Calculated properties

Crystal, System, Method, Remark, Mean ICOHP of the intact back bonds to Mo before the modification (surface Mo bonded to 3 F of the added atoms) [eV], Mean ICOHP of the intact back bonds to Mo after the modification (surface Mo bonded to 3 F of the added atoms) [eV]
"F adsorbed on clean Mo(110), coverage 28.6 nm⁻²", "periodic surface cell, 0.84 nm² in area", r²SCAN+rVV10, "a rebuilt layer, which a real surface needn't reach; from a provisional projection", -2.27, -2.13